Calculations on RbTcF6 (Fm-3m, #225) (+1% (110) biaxial strain) with r²SCAN (remark: without LO-TO splitting) yield a highest-frequency Γ mode without LO–TO splitting of 669 1/cm.
Calculations on PdPtH6 (R-3) (+1.6% biaxial strain in the (10-10) plane) with SevenNet-l3i5 (machine-learned potential) yield a V/N of 8.6 Å³ per atom.
Calculations on CoPt8 (I4/mmm, #139) (+0.75% (001) biaxial strain) with r²SCAN+rVV10 yield a V/N of 14.8 Å³ per atom.
With GGA-PBEsol, we obtain for In4N2PSb (P3m1) a lowest zone-center optical phonon frequency (negative if imaginary) of 23.02 1/cm.
With PET-OMat-S (machine-learned potential), we obtain for LuB6 (Pm-3m, #221) a lowest zone-center optical phonon frequency (negative if imaginary) of 10.45 1/cm.
With PET-OMat-S (machine-learned potential), we obtain for IrSiGe (Pmn2_1, #31) a V/N of 16.6 Å³ per atom.
Calculations on BaAg2As2 (I4/mmm, #139) (with the lattice vectors of BaAg2Si2) with r²SCAN+SOC yield a mean density of states in a window of roughly ±0.2 eV centred on E_F of 0.254 states/eV per atom.
With AM05, we obtain for RbNa2CuO2 (I4/mmm) an enthalpy of formation of -1.11 eV per atom.
With r²SCAN, we obtain for CdZn2SSe2 (Cm, #8) (remark: without LO-TO splitting) a highest-frequency Γ mode without LO–TO splitting of 299 1/cm.
Calculations on LaYSc2Ge2O10 (C2, #5) with HSE (remark: doubtful: it includes the strain energy of another functional's geometry) yield a mixing energy relative to LaScGeO5 and YScGeO5 in the C2/c structure of 0.568 meV/atom.
Calculations on Ba2CN2O (R-3m, #166) with r²SCAN50 yield a computed band gap E_g of 6.96 eV.
With r²SCANh, we obtain for Ca2LaNbO6 (R3, #146) (-2% (0001) biaxial strain) a computed minimum direct energy gap of 5.162 eV.
Calculations on hexagonal ZrO (P-62m) (+1.6% uniaxial strain along [1-100]) with HSE12 yield a computed band gap E_g of 0.00 eV.
With r²SCAN+SOC, we obtain for ordered CuGaSe0.5Te1.5 (C2, #5) (-3.6% (001) biaxial strain) an energy relative to the unstrained structure of 21.16 meV/atom and a mean in-plane stress (negative in compression) of -3.724 GPa.
With LDA+U, we obtain for CuSiO3 (Pmma, #51) (-3% [010] uniaxial strain) (remark: not the ground state) a net magnetic moment μ of 0.20 μB/atom.
With HSE, we obtain for SnSi7C8 (R3m) an electron effective mass m* of 0.48 m0.